According to HSE06, Sc-site Hf in ScPdIn₅ (space group No. 123) (on 1 of 4 sublattice sites) has an energy of substitution of 1.1 eV.
At the LDA level, Hf-site Re in hafnium silicate (space group No. 141) (on 1 of 8 sublattice sites) (remark: doubtful: it includes the strain energy of another functional's geometry) shows an energy of substitution of 10.2 eV.
According to r2SCAN+D3(BJ)+SOC, Lu-site Hf in LuPdSn (space group No. 157) (on 1 of 9 sublattice sites) (remark: doubtful: it includes the strain energy of another functional's geometry) has an energy of substitution of 0.9 eV.
At the r2SCAN level, Hf-site Y in HfZrAsP (space group No. 164) (on 1 of 8 sublattice sites) shows an energy of substitution of -0.5 eV.
At the LDA level, Zn-site Cd (6-fold site) in NiZn₂O₄ (space group No. 74) (on 1 of 8 sublattice sites) (remark: doubtful: it includes the strain energy of another functional's geometry) shows an energy of substitution of 1.9 eV.
According to r2SCAN, Si-site Sb in LaAuZn₂Si (space group No. 5) (on 1 of 5 sublattice sites) has an energy of substitution of -0.2 eV.
According to rMS-RPBEl, Se-site Te (4-fold site) in Cr₄TiSe₈ (space group No. 164) (on 1 of 16 sublattice sites) (remark: doubtful: it includes the strain energy of another functional's geometry) has an energy of substitution of 0.5 eV.
At the PBEsol level, Ti-site Mn (next to 5 C and 1 N) in TiNbCN (space group No. 12) (on 1 of 12 sublattice sites) shows an energy of substitution of 3.2 eV.
According to SG4, La-site Nb in tetragonal lanthanum vanadate (on 1 of 6 sublattice sites) has an energy of substitution of 5.7 eV.
At the r2SCAN level, Ge substituting for Nb in A15 Nb3Pt (space group Pm-3n) (1 in 24) shows an energy of substitution of 0.0 eV.
At the rVV10 level, vanadium-site Fe (site 1 of 2) in TaWV₂S₈ (space group No. 25) (on 1 of 4 sublattice sites) shows an energy of substitution of 1.1 eV.
At the PBEsol level, Rh-site Hf in B2 RhIn (on 1 of 16 sublattice sites) shows an energy of substitution of 1.3 eV.